Relaxed structures from a DFT study of C on Al's site next to Ge on Al's site in Al2O3 (R-3c)

They can include metastable forms, forms that only their symmetry keeps from distorting, and reference structures, such as a clean host or a free molecule. Many lattices were held, and may come from another functional. Learned potentials proposed many of the starting structures, and made any amorphous part.

A supercell with the defect (30 Al, 1 C, 1 Ge and 48 O atoms), relaxed in r2SCAN:
80
Lattice="4.7596 8.2438 0 9.5191 0 0 4.7596 -2.7479 -8.6642" pbc="T T T"
Al 9.488 0.007 -8.383
Al 14.28 -0.001 -8.431
Al 11.91 4.09 -8.383
Al 16.682 4.146 -8.384
O 5.675 -1.387 -7.589
O 10.427 -1.37 -7.578
O 7.823 -0.117 -7.597
O 12.622 -0.099 -7.589
O 10.248 1.471 -7.586
O 15.022 1.487 -7.589
O 12.849 2.71 -7.598
O 8.049 2.756 -7.586
O 10.263 4.018 -7.585
O 15.02 4.022 -7.578
O 12.633 5.592 -7.578
O 17.406 5.651 -7.597
Al 7.157 1.388 -6.747
Al 11.879 1.382 -6.747
Al 9.523 5.474 -6.747
Ge 14.28 5.496 -6.545
Al 7.096 -1.345 -6.272
Al 11.948 -1.349 -6.272
Al 9.52 2.748 -6.339
Al 14.277 2.694 -6.272
O 8.729 -1.425 -5.524
O 13.53 4.148 -5.524
O 15.823 5.52 -5.524
O 4.066 -1.485 -5.418
O 6.393 0.14 -5.418
O 11.155 0.076 -5.385
O 13.343 1.344 -5.417
O 8.59 1.381 -5.418
O 11.171 2.625 -5.418
O 6.389 2.667 -5.385
O 8.802 4.238 -5.418
O 11.018 5.5 -5.384
Al 9.47 -0.083 -4.604
Al 4.761 0 -4.566
Al 11.998 4.12 -4.604
Al 7.094 4.207 -4.604
Al 7.137 1.4 -4.113
Al 11.879 1.358 -4.112
Al 9.545 5.486 -4.112
O 3.29 -0.019 -3.25
O 8.062 0.003 -3.262
O 12.625 2.859 -3.26
O 7.871 5.382 -3.261
O 10.237 1.199 -3.245
O 5.479 1.283 -3.249
O 7.819 2.903 -3.246
O 10.502 4.143 -3.245
O 5.536 4.302 -3.152
O 12.855 5.42 -3.153
O 14.925 6.767 -3.152
O 10.271 6.981 -3.25
C 14.279 5.495 -2.668
Al 4.721 2.724 -2.367
Al 9.52 2.748 -2.431
Al 7.18 6.848 -2.368
Al 11.899 6.915 -2.368
Al 4.761 -0.001 -1.921
Al 9.505 0.043 -1.896
Al 7.186 4.113 -1.895
Al 11.87 4.086 -1.895
O 1.65 -0.132 -1.09
O 6.39 -0.089 -1.083
O 4.024 1.453 -1.083
O 8.769 1.521 -1.1
O 10.959 2.71 -1.099
O 6.204 2.76 -1.09
O 8.834 4.01 -1.1
O 11.19 5.614 -1.09
O 8.631 6.877 -1.083
O 3.941 3.889 -1.009
O 6.561 5.588 -1.01
O 13.301 7.009 -1.009
Al 4.76 5.495 -0.564
Al 2.384 1.356 -0.246
Al 7.125 1.38 -0.246
Al 9.534 5.506 -0.246

A supercell with the defect (30 Al, 1 C, 1 Ge and 48 O atoms), relaxed in HSE06:
80
Lattice="4.7596 8.2438 0 9.5191 0 0 4.7596 -2.7479 -8.6642" pbc="T T T"
Al 9.488 0.007 -8.38
Al 14.28 -0.001 -8.43
Al 11.91 4.09 -8.38
Al 16.682 4.146 -8.38
O 5.676 -1.387 -7.589
O 10.424 -1.375 -7.578
O 7.822 -0.117 -7.597
O 12.621 -0.1 -7.589
O 10.248 1.469 -7.584
O 15.021 1.488 -7.589
O 12.85 2.709 -7.598
O 8.046 2.757 -7.584
O 10.265 4.019 -7.583
O 15.017 4.027 -7.578
O 12.638 5.592 -7.579
O 17.407 5.652 -7.597
Al 7.157 1.389 -6.749
Al 11.878 1.381 -6.749
Al 9.524 5.474 -6.749
Ge 14.28 5.496 -6.546
Al 11.948 -1.35 -6.271
Al 7.097 -1.345 -6.272
Al 9.52 2.748 -6.345
Al 14.276 2.695 -6.272
O 8.732 -1.426 -5.53
O 13.529 4.152 -5.531
O 15.82 5.517 -5.531
O 4.068 -1.486 -5.418
O 6.393 0.141 -5.418
O 11.153 0.072 -5.383
O 13.342 1.343 -5.418
O 8.588 1.382 -5.419
O 11.171 2.622 -5.42
O 6.387 2.67 -5.382
O 8.804 4.239 -5.42
O 11.022 5.5 -5.382
Al 9.465 -0.08 -4.61
Al 4.761 0 -4.567
Al 11.998 4.115 -4.61
Al 7.099 4.21 -4.61
Al 7.135 1.401 -4.112
Al 11.879 1.355 -4.112
Al 9.547 5.486 -4.112
O 3.289 -0.021 -3.25
O 8.063 0.003 -3.264
O 12.624 2.86 -3.263
O 7.871 5.381 -3.263
O 10.236 1.196 -3.246
O 5.478 1.284 -3.249
O 7.817 2.905 -3.247
O 10.504 4.143 -3.246
O 10.273 6.981 -3.25
O 5.525 4.317 -3.139
O 12.873 5.422 -3.14
O 14.917 6.751 -3.14
C 14.279 5.495 -2.669
Al 4.72 2.726 -2.366
Al 9.52 2.748 -2.431
Al 7.179 6.845 -2.367
Al 11.902 6.915 -2.367
Al 4.761 -0.001 -1.921
Al 9.505 0.043 -1.895
Al 7.185 4.113 -1.894
Al 11.87 4.086 -1.894
O 1.65 -0.132 -1.09
O 6.39 -0.089 -1.085
O 4.023 1.453 -1.084
O 8.769 1.522 -1.101
O 10.958 2.709 -1.1
O 6.203 2.76 -1.09
O 8.835 4.01 -1.101
O 11.19 5.614 -1.091
O 8.631 6.876 -1.085
O 3.939 3.886 -1.007
O 6.565 5.588 -1.007
O 13.299 7.012 -1.007
Al 4.76 5.495 -0.584
Al 2.385 1.356 -0.247
Al 7.124 1.38 -0.247
Al 9.534 5.507 -0.247

A supercell with the defect (30 Al, 1 C, 1 Ge and 48 O atoms), relaxed in PBEsol:
80
Lattice="4.7596 8.2438 0 9.5191 0 0 4.7596 -2.7479 -8.6642" pbc="T T T"
Al 9.488 0.004 -8.38
Al 14.28 -0.001 -8.432
Al 11.912 4.091 -8.381
Al 16.68 4.148 -8.381
O 5.675 -1.388 -7.592
O 10.429 -1.37 -7.575
O 7.821 -0.119 -7.596
O 12.621 -0.098 -7.592
O 10.246 1.476 -7.591
O 15.023 1.488 -7.592
O 12.851 2.71 -7.597
O 8.052 2.755 -7.591
O 10.26 4.014 -7.59
O 15.018 4.02 -7.575
O 12.632 5.595 -7.576
O 17.405 5.654 -7.597
Al 7.158 1.389 -6.749
Al 11.878 1.383 -6.75
Al 9.523 5.473 -6.749
Ge 14.28 5.496 -6.544
Al 7.094 -1.346 -6.272
Al 11.949 -1.348 -6.271
Al 9.52 2.748 -6.336
Al 14.278 2.693 -6.271
O 8.727 -1.431 -5.516
O 13.536 4.149 -5.517
O 15.82 5.525 -5.517
O 4.068 -1.486 -5.419
O 6.394 0.141 -5.419
O 11.156 0.079 -5.387
O 13.342 1.343 -5.418
O 8.592 1.38 -5.417
O 11.171 2.627 -5.418
O 6.392 2.665 -5.386
O 8.8 4.236 -5.418
O 11.015 5.499 -5.385
Al 9.472 -0.085 -4.605
Al 4.761 0 -4.568
Al 11.998 4.123 -4.604
Al 7.092 4.206 -4.605
Al 7.138 1.397 -4.111
Al 11.881 1.36 -4.111
Al 9.542 5.486 -4.111
O 3.29 -0.019 -3.251
O 8.063 0.003 -3.261
O 5.479 1.282 -3.25
O 12.625 2.86 -3.26
O 7.871 5.381 -3.261
O 10.271 6.982 -3.251
O 10.236 1.195 -3.248
O 7.815 2.906 -3.249
O 10.505 4.144 -3.248
O 5.532 4.312 -3.152
O 12.865 5.418 -3.153
O 14.918 6.759 -3.153
C 14.279 5.495 -2.67
Al 4.723 2.727 -2.369
Al 9.52 2.748 -2.437
Al 7.176 6.847 -2.369
Al 11.902 6.912 -2.369
Al 4.761 -0.001 -1.921
Al 9.505 0.041 -1.893
Al 7.185 4.114 -1.893
Al 11.872 4.087 -1.893
O 1.651 -0.134 -1.091
O 6.389 -0.092 -1.082
O 4.026 1.454 -1.081
O 8.768 1.524 -1.104
O 10.957 2.708 -1.102
O 6.202 2.76 -1.09
O 8.837 4.01 -1.103
O 11.191 5.616 -1.091
O 8.629 6.879 -1.082
O 3.939 3.885 -1.006
O 6.566 5.587 -1.006
O 13.298 7.013 -1.005
Al 4.76 5.495 -0.56
Al 2.384 1.357 -0.249
Al 7.125 1.38 -0.249
Al 9.533 5.507 -0.249

A supercell with the defect (30 Al, 1 C, 1 Ge and 48 O atoms), relaxed in RPBE:
80
Lattice="4.7596 8.2438 0 9.5191 0 0 4.7596 -2.7479 -8.6642" pbc="T T T"
Al 9.488 0.006 -8.38
Al 14.28 -0.001 -8.431
Al 11.911 4.09 -8.38
Al 16.681 4.147 -8.381
O 5.67 -1.388 -7.592
O 10.427 -1.367 -7.576
O 7.823 -0.116 -7.594
O 12.623 -0.094 -7.591
O 10.248 1.473 -7.591
O 15.026 1.483 -7.591
O 12.848 2.711 -7.595
O 8.049 2.755 -7.591
O 10.261 4.017 -7.59
O 15.022 4.02 -7.576
O 12.63 5.591 -7.576
O 17.407 5.65 -7.595
Al 7.159 1.389 -6.748
Al 11.877 1.383 -6.749
Al 9.524 5.472 -6.748
Ge 14.28 5.495 -6.538
Al 7.093 -1.345 -6.27
Al 11.95 -1.347 -6.27
Al 9.52 2.748 -6.336
Al 14.279 2.691 -6.27
O 8.721 -1.429 -5.507
O 13.538 4.143 -5.507
O 15.824 5.529 -5.508
O 4.067 -1.483 -5.418
O 6.392 0.139 -5.418
O 11.153 0.076 -5.386
O 13.345 1.342 -5.417
O 8.597 1.38 -5.417
O 11.168 2.631 -5.418
O 6.39 2.668 -5.385
O 8.798 4.232 -5.417
O 11.019 5.498 -5.385
Al 9.473 -0.084 -4.603
Al 4.761 0 -4.566
Al 11.997 4.123 -4.603
Al 7.092 4.205 -4.603
Al 7.138 1.397 -4.111
Al 11.88 1.361 -4.111
Al 9.542 5.485 -4.111
O 3.286 -0.018 -3.251
O 8.059 0.004 -3.26
O 12.626 2.856 -3.259
O 7.873 5.384 -3.26
O 10.273 6.977 -3.25
O 10.238 1.201 -3.248
O 5.481 1.286 -3.25
O 7.82 2.901 -3.249
O 10.499 4.143 -3.248
O 5.533 4.302 -3.166
O 12.856 5.423 -3.167
O 14.927 6.765 -3.166
C 14.279 5.495 -2.674
Al 4.724 2.727 -2.37
Al 9.52 2.748 -2.438
Al 7.176 6.848 -2.371
Al 11.901 6.911 -2.371
Al 4.761 -0.001 -1.921
Al 9.505 0.044 -1.895
Al 7.186 4.113 -1.895
Al 11.87 4.086 -1.895
O 1.648 -0.131 -1.092
O 6.388 -0.089 -1.081
O 4.024 1.451 -1.08
O 8.765 1.521 -1.104
O 10.961 2.707 -1.102
O 6.205 2.761 -1.092
O 8.836 4.013 -1.103
O 11.19 5.612 -1.092
O 8.633 6.878 -1.081
O 3.936 3.89 -1.006
O 6.563 5.583 -1.006
O 13.304 7.013 -1.005
Al 4.76 5.495 -0.561
Al 2.383 1.356 -0.248
Al 7.124 1.381 -0.249
Al 9.535 5.506 -0.249
